Q: What does PBEsol give for Y8Ge3TeSe4 in R-3m?
A: The D(E) averaged from about 0.4 eV below to about 0.4 eV above EF is 0.264 states/eV per atom.

Task: estimate the HSEsol result for Ga3Zn3V in R-3m.
Answer: D(E) averaged from about 0.4 eV below to about 0.4 eV above EF 0.224 states/eV per atom, arithmetic mean of the Voigt and Reuss shear moduli 65.71 GPa, Young's modulus (Voigt–Reuss–Hill average) 164.3 GPa, elastic stiffness constant C11 236.2 GPa, elastic stiffness constant C12 69.90 GPa and elastic stiffness constant C13 48.80 GPa

Task: estimate the mTASK result for In4Mg6Ca in P-6m2.
Answer: D(E) averaged from about 0.4 eV below to about 0.4 eV above EF 0.298 states/eV per atom

Task: estimate the PBEsol result for a neutral La-on-Sr antisite in SrLa2Ag in P4mm (32-atom cell).
Answer: D(E) averaged from about 0.4 eV below to about 0.4 eV above EF 1.202 states/eV per atom

Task: estimate the PBEsol result for a Lu_Sn center in SnTi3 in Pm-3m (1 out of 8).
Answer: D(E) averaged from about 0.4 eV below to about 0.4 eV above EF 1.402 states/eV per atom

Q: What does PBEsol give for a Cu_Rh center in Al3NiCoRh in P4mm (1 out of 4)?
A: The D(E) averaged from about 0.4 eV below to about 0.4 eV above EF is 0.464 states/eV per atom, the degree of spin polarisation around EF is 3.08 % and the maximum atom-resolved spin moment is 0.323 Bohr magnetons.

Q: What does HSE06+D3(BJ) give for a Lu_Ta center (site 1 of 2) in 6R-TaS2 (1 out of 8)?
A: The D(E) averaged from about 0.4 eV below to about 0.4 eV above EF is 0.320 states/eV per atom.

Task: estimate the r2SCAN result for RuV5Si2 in P-4m2.
Answer: D(E) averaged from about 0.4 eV below to about 0.4 eV above EF 0.552 states/eV per atom